Calculated properties

LDA run on RbReF6 (Fm-3m) (remark: doubtful: the average over energy may be far from the value at the Fermi level itself, and can even change the other way) finished: D(E) averaged from about 0.2 eV below to about 0.2 eV above EF = 1.030 states/eV per atom
HSE06 run on CrSn2 (P6222), +0.75% biaxial strain in the (0001) plane finished: D(E) averaged from about 0.2 eV below to about 0.2 eV above EF = 0.432 states/eV per atom, spin polarisation of the electronic states near the Fermi level = -10.97 %, largest local magnetic moment (spin contribution) = 3.739 Bohr magnetons
LDA run on Fe2CoNi (P4/mmm), -1.5% (110) biaxial strain finished: D(E) averaged from about 0.2 eV below to about 0.2 eV above EF = 1.119 states/eV per atom, mean Fermi velocity ⟨vF⟩ = 2.535 10⁵ m/s, spin polarisation of the electronic states near the Fermi level = -73.43 %, largest local magnetic moment (spin contribution) = 2.775 Bohr magnetons
r²SCAN+SOC run on Sr4Ag3Ga (Pmm2) finished: D(E) averaged from about 0.2 eV below to about 0.2 eV above EF = 0.639 states/eV per atom
WC run on AlYMg2 (Fm-3m) finished: D(E) averaged from about 0.2 eV below to about 0.2 eV above EF = 0.438 states/eV per atom, mean Fermi velocity ⟨vF⟩ = 5.715 10⁵ m/s
PBEsol run on ScPt2Ga7 (I4/mmm), -2.4% (110) biaxial strain finished: D(E) averaged from about 0.2 eV below to about 0.2 eV above EF = 0.289 states/eV per atom, mean in-plane stress σ∥ (positive = tensile) = -3.356 GPa
v2-sregTM run on TaSnSe4 (P-3m1) finished: D(E) averaged from about 0.2 eV below to about 0.2 eV above EF = 0.366 states/eV per atom
rMS-RPBEl run on Ti3AuIn2 (P4/mmm), +1.5% (001) biaxial strain finished: D(E) averaged from about 0.2 eV below to about 0.2 eV above EF = 0.877 states/eV per atom, strain energy per atom = 3.624 meV/atom, mean in-plane stress σ∥ (positive = tensile) = 2.334 GPa
PBEsol run on Pt2Ni3Al5 (C2/m) finished: D(E) averaged from about 0.2 eV below to about 0.2 eV above EF = 0.388 states/eV per atom
WC run on Pd2CuSn4 (R-3m), +3% (11-20) biaxial strain finished: D(E) averaged from about 0.2 eV below to about 0.2 eV above EF = 0.394 states/eV per atom, strain energy per atom = 11.27 meV/atom, mean in-plane stress σ∥ (positive = tensile) = 2.625 GPa
PBEsol+SOC run on KPrO2 (R-3m) finished: D(E) averaged from about 0.2 eV below to about 0.2 eV above EF = 1.418 states/eV per atom, largest local magnetic moment (spin contribution) = 1.833 Bohr magnetons, largest orbital moment magnitude on any atom = 1.304 Bohr magnetons
WC run on BaPdSiGe2 (I4mm), +1.5% (001) biaxial strain finished: D(E) averaged from about 0.2 eV below to about 0.2 eV above EF = 0.387 states/eV per atom
BEEF-vdW run on Ca2ScAuS6 (Fm-3m), on the lattice of Ba2ScAuS6 finished: D(E) averaged from about 0.2 eV below to about 0.2 eV above EF = 0.694 states/eV per atom
r2SCAN run on Ti3Ru4Zn (R-3m) finished: D(E) averaged from about 0.2 eV below to about 0.2 eV above EF = 0.583 states/eV per atom
OFR2 run on TaCo (Cmcm) finished: D(E) averaged from about 0.2 eV below to about 0.2 eV above EF = 0.485 states/eV per atom, mean Fermi velocity ⟨vF⟩ = 2.848 10⁵ m/s
LDA run on aluminium diboride (P6/mmm), +2% uniaxial deformation along [1-100] finished: D(E) averaged from about 0.2 eV below to about 0.2 eV above EF = 0.122 states/eV per atom, strain energy per atom = 5.785 meV/atom, axial stress under uniaxial loading (tensile positive) = 10.99 GPa
LDA run on LuIn2 (P6/mmm) finished: D(E) averaged from about 0.2 eV below to about 0.2 eV above EF = 0.410 states/eV per atom, mean Fermi velocity ⟨vF⟩ = 6.146 10⁵ m/s
r2SCAN run on FeRh4AuGa2 (P4/mmm), +3% biaxial strain in the (001) plane finished: D(E) averaged from about 0.2 eV below to about 0.2 eV above EF = 0.491 states/eV per atom, spin polarisation of the electronic states near the Fermi level = -40.49 %, largest local magnetic moment (spin contribution) = 3.428 Bohr magnetons, orbital magnetic moment of the most magnetic element = 0.056 Bohr magnetons
HSE06 run on VFe5Al2 (R-3m) (remark: doubtful: the run may have ended in a false, metastable or unconverged electronic or spin state) finished: D(E) averaged from about 0.2 eV below to about 0.2 eV above EF = 0.534 states/eV per atom, spin polarisation of the electronic states near the Fermi level = -31.26 %, largest local magnetic moment (spin contribution) = 3.027 Bohr magnetons
r2SCAN run on Mn4ZnGaC2 (P-6m2) finished: D(E) averaged from about 0.2 eV below to about 0.2 eV above EF = 0.356 states/eV per atom, spin polarisation of the electronic states near the Fermi level = -27.43 %, largest local magnetic moment (spin contribution) = 2.722 Bohr magnetons
PBEsol run on Ir2AgZn5 (I4/mmm), same cell size and shape as Ir2CuZn5 finished: D(E) averaged from about 0.2 eV below to about 0.2 eV above EF = 0.336 states/eV per atom
BEEF-vdW run on La3BiSe2 (P-3m1), +1% (0001) biaxial strain finished: D(E) averaged from about 0.2 eV below to about 0.2 eV above EF = 0.635 states/eV per atom, strain energy per atom = 1.338 meV/atom, mean in-plane stress σ∥ (positive = tensile) = 0.721 GPa
LAK run on Au2InGa2 (P63/mmc), +1% uniaxial deformation along [0001] finished: D(E) averaged from about 0.2 eV below to about 0.2 eV above EF = 0.296 states/eV per atom
LAK run on eta-AuSn4 (Ccce), input structure: Ccce (No. 68) finished: D(E) averaged from about 0.2 eV below to about 0.2 eV above EF = 0.379 states/eV per atom
PBEsol run on SnGeAs2 (I-42d) finished: D(E) averaged from about 0.2 eV below to about 0.2 eV above EF = 0.320 states/eV per atom
LDA run on Ti4TaC5 (I4/m), at 5 gigapascals finished: D(E) averaged from about 0.2 eV below to about 0.2 eV above EF = 0.222 states/eV per atom
MS-B86bl run on Au2Pd3NiIn2 (Amm2) finished: D(E) averaged from about 0.2 eV below to about 0.2 eV above EF = 0.335 states/eV per atom
rev-vdW-DF2 run on Pt3Cu3Al2 (Pmmm) finished: D(E) averaged from about 0.2 eV below to about 0.2 eV above EF = 0.241 states/eV per atom
r²SCAN-L run on CeCoGeH (P4/nmm) (remark: doubtful: the average over energy may be far from the value at the Fermi level itself, and can even change the other way) finished: D(E) averaged from about 0.2 eV below to about 0.2 eV above EF = 1.157 states/eV per atom
WC run on PdPt2Sb2 (R-3m), +1% uniaxial deformation along [11-20] finished: D(E) averaged from about 0.2 eV below to about 0.2 eV above EF = 0.375 states/eV per atom
PBEsol run on V6CrGe (Pm-3), at 3 gigapascals finished: D(E) averaged from about 0.2 eV below to about 0.2 eV above EF = 0.812 states/eV per atom
HSE06 run on La2Co2Sn (R-3m) finished: D(E) averaged from about 0.2 eV below to about 0.2 eV above EF = 0.621 states/eV per atom